DFT results

amorphous InGaZnO4 of low density (4.75 g/cm³), In atom (bonded to 6 O; 4.00 Å from the defect) at an O vacancy holding one H (charge -1; as H on metal; the missing O was bonded to 1 In, 1 Ga and 2 Zn; nearest metals Zn at 1.7 Å, Ga at 2.0 Å, Zn at 2.3 Å, In at 2.5 Å and Zn at 3.2 Å) / LAK on r²SCAN geometries (remark: such values missed their lab check, which had only other elements; a learned potential made the glass; it may ionize in a larger cell; metals trap two of the electrons, and in HSE06 such forms are almost never as stable as charge +1) / ¹¹⁵In NMR quadrupolar coupling parameter C_Q: -202 MHz
Si30C10O55H30 model of organosilicate glass (SiCOH) with a methyl-to-silicon ratio of 1:3, one HF molecule / r²SCAN on r²SCAN+rVV10 geometries (remark: not checked against measurements; the glass is a bond-switching model) / solution energy at the most stable site (relative to the free gas, negative if bound, median of 5 cells): -0.44 eV
clean Si(001)-(2×1) surface, reaction H2O(g) → OH* + H* (dissociative adsorption) at the two atoms of one dimer (bare Ge and bare Ge), periodic surface cell, 2.36 nm² / RPBE//r²SCAN+rVV10 (remark: not checked against measurements) / energy change on going from the separated reactants to the product: -0.68 eV
LiRh2Ge in Fm-3m, relaxed using the r2SCAN functional / PBEsol / areal ballistic conductance for transport normal to the (001) plane: 0.695 ×10¹⁵ S/m² / areal ballistic conductance for transport normal to the (110) plane: 0.675 ×10¹⁵ S/m² / areal ballistic conductance for transport normal to the (111) plane: 0.683 ×10¹⁵ S/m²